{"compound": "Hf2CN", "space_group": "P4/nmm", "system": "(110) surface, 6.8 Å film", "method": "r2SCAN meta-GGA", "surface energy [J/m²]": 1.75}
{"compound": "Ti-Pd-In compound TiPd₂In", "space_group": "P6₃/mmc", "system": "(101̄0) facet, film thickness 3.8 Å", "method": "DFT-LDA", "density of states within about 0.2 eV of the Fermi level [states/eV per atom]": 1.402}
{"compound": "tungsten vanadium rhenium sulfide (W₂VReS₈)", "space_group": "Pmm2", "system": "neutral Sᵢ, relative to the pure elements, supercell of 24 atoms", "method": "r2SCAN+D3(BJ)", "remark": "doubtful: the cells may differ in a second way, such as a distortion that only some of them made, so their differences needn't come from the stated change", "formation energy [eV]": 2.53}
{"compound": "V4Ru4Ni5", "space_group": "I4/m", "system": "(101) surface, 10.4 Å film", "method": "HSE06 hybrid DFT", "remark": "doubtful: it includes the strain energy of another functional's geometry", "surface energy [J/m²]": 2.71}
{"compound": "Sr-La-Sn compound SrLa₂Sn₂", "space_group": "P4/mbm", "method": "r2SCAN meta-GGA", "density of states within about 0.2 eV of the Fermi level [states/eV per atom]": 0.515}
{"compound": "Zr-Ta-W compound Zr₃TaW₈", "space_group": "P3m1", "method": "DFT (PBEsol)", "formation energy [eV per atom]": -0.06}
{"compound": "CrPdP", "space_group": "P-62m", "system": "(10-10) surface, 16.4 Å film", "method": "DFT (PBEsol)", "work function [eV]": 4.35}
{"compound": "lanthanum scandium aluminum oxide (La₂ScAlO₆)", "space_group": "R3̄", "method": "r2SCAN meta-GGA", "calculated band gap [eV]": 4.92}
{"compound": "chromium nitride (Cr₈N)", "space_group": "P4₂/mnm", "system": "(100) facet, film thickness 8.2 Å", "method": "r2SCAN meta-GGA", "density of states within about 0.2 eV of the Fermi level [states/eV per atom]": 0.930}
{"compound": "B11 AgTi", "space_group": "P4/nmm", "system": "Sc_Ti, 1-in-16 replacement", "method": "HSE06 hybrid DFT", "density of states within about 0.4 eV of the Fermi level [states/eV per atom]": 0.304}
{"compound": "Ni-Ag-Sn-Bi compound Ni₃AgSn₂Bi", "space_group": "Cm", "system": "(010) facet, film thickness 4.2 Å", "method": "DFT (PBEsol)", "work function [eV]": 4.47}
{"compound": "Al₂In₃NP₄", "space_group": "Cm", "system": "(010) facet, film thickness 3.9 Å", "method": "HSE06 hybrid DFT", "calculated smallest direct gap [eV]": 2.983}
{"compound": "Zr-Fe-Cu compound Zr₃Fe₂Cu", "space_group": "P4/mmm", "method": "SCAN+rVV10", "density of states within about 0.2 eV of the Fermi level [states/eV per atom]": 0.526}
{"compound": "hafnium zirconium sulfide (HfZr₂S₆)", "space_group": "P3̄1m", "system": "2D form, 1L nanosheet", "method": "HSEsol", "electron affinity [eV]": 5.11}
{"compound": "scandium gallium oxide (Sc₄Ga₂O)", "system": "(100)-oriented film, thickness ≈ 8 Å, indices referred to the ordered cell, Lu substituted for the outermost Sc", "method": "HSE06 hybrid DFT", "work function [eV]": 3.22}
{"compound": "BaO₆ScSrTi", "space_group": "F4̄3m", "method": "r2SCAN meta-GGA", "density of states within about 0.4 eV of the Fermi level [states/eV per atom]": 0.604, "shear modulus (Hill average) [GPa]": 88.21, "Young's modulus (Hill average) [GPa]": 222.5, "Poisson's ratio (Hill average)": 0.261, "longitudinal speed of sound in a polycrystal [km/s]": 7.250, "transverse speed of sound in a polycrystal [km/s]": 4.123}
{"compound": "Os2B3", "space_group": "P63/mmc", "method": "DFT (PBEsol)", "volume [Å³ per atom]": 9.5}
{"compound": "La-Ag-Zn compound LaAg₂Zn₂", "system": "(100)-oriented film, thickness ≈ 8 Å, indices referred to the ordered cell, Au substituted for the outermost Ag", "method": "HISS", "density of states within about 0.2 eV of the Fermi level [states/eV per atom]": 0.450}
{"compound": "barium strontium magnesium oxide (Ba₂SrMg₃O₆)", "space_group": "C2", "method": "r2SCAN meta-GGA", "shear modulus (Hill average) [GPa]": 42.80, "Young's modulus (Hill average) [GPa]": 110.5, "energy of mixing from BaMgO2 and SrMgO2 in the P3121 structure [meV/atom]": 3.758, "Poisson's ratio (Hill average)": 0.291, "longitudinal speed of sound in a polycrystal [km/s]": 5.687, "transverse speed of sound in a polycrystal [km/s]": 3.087}
{"compound": "Heusler AlCo₂Ta", "system": "Sn_Ta, 1-in-8 replacement", "method": "DFT (PBEsol)", "substitution energy [eV]": 0.96}
{"compound": "molybdenum chromium phosphide (MoCrP₄)", "space_group": "Cm", "method": "HSE06 hybrid DFT", "formation energy [eV per atom]": -0.35}
{"compound": "GaSF", "space_group": "Pnnm", "method": "rVV10", "hole mass (harmonic mean over directions) [m_e]": 0.939}
{"compound": "strontium indium tin hydride (SrInSnH)", "space_group": "P3m1", "method": "HSE06 hybrid DFT", "calculated band gap [eV]": 0.79}
{"compound": "Y5InSe4", "space_group": "I4/m", "system": "neutral In-on-Y antisite (next to 2 In and 4 Se), 30-atom cell, from the pure elements", "method": "r2SCAN+SOC", "remark": "doubtful: it includes the strain energy of another functional's geometry", "formation energy [eV]": 2.50}
{"compound": "iron zirconium silicide (Fe₂Zr₃Si₄)", "space_group": "C2/m", "system": "(010) facet, film thickness 7.8 Å", "method": "r2SCAN meta-GGA", "mean distance to the nearest neighbour [Å]": 2.446, "distance between the film's outermost nuclei [Å]": 6.193, "shortest distance between two atoms [Å]": 2.276}
{"compound": "Sb4SSeTe4", "space_group": "R3m", "system": "neutral S-on-Se antisite, 40-atom cell, from the pure elements", "method": "DFT-LDA", "formation energy [eV]": -0.02}
{"compound": "Zr-Fe-In compound Zr₂Fe₂In", "space_group": "P4/mbm", "system": "Ta_Zr, 1-in-12 replacement", "method": "r2SCAN meta-GGA", "lattice constant a [Å]": 7.219, "lattice constant c [Å]": 3.434, "mean distance from the doped site to its 6 nearest neighbours [Å]": 2.661, "change in volume per atom [%]": -1.094}
{"compound": "Au4Ag4Sn", "space_group": "I4/mmm", "system": "neutral Au vacancy, 27-atom cell, from the pure elements", "method": "DFT (PBEsol)", "formation energy [eV]": 0.68}
{"compound": "LaHfAu2Ga2", "space_group": "Amm2", "system": "neutral Hf-on-Ga antisite, 24-atom cell, from the pure elements", "method": "DFT (PBEsol)", "formation energy [eV]": 2.00}
{"compound": "zirconium indium carbide (Zr₆InC)", "space_group": "R3̄", "system": "(112̄0) facet, film thickness 12.8 Å", "method": "PET-OMAD-S (machine-learned potential)", "surface energy [J/m²]": 1.61}
{"compound": "ruthenium platinum palladium silicide (Ru₃PtPd₂Si₃)", "space_group": "Pm", "system": "neutral V_Pt, 36-atom simulation cell", "method": "HISS", "density of states within about 0.4 eV of the Fermi level [states/eV per atom]": 0.409}
{"compound": "Nb-V-Ir compound NbV₂Ir₅", "space_group": "Amm2", "method": "DFT (PBEsol)", "calculated band gap [eV]": 0.00}